First-principles data

Li<sub>2</sub>MgTi<sub>2</sub>N<sub>4</sub> (lithium magnesium titanium nitride) [R-3m] was studied in DFT (r2SCAN), where its ρ equals 3.81 g/cm³, its E<sub>compound</sub> − E<sub>competing</sub> phases equals 14 meV/atom and its crystal binding energy relative to isolated atoms equals 5.09 eV/atom.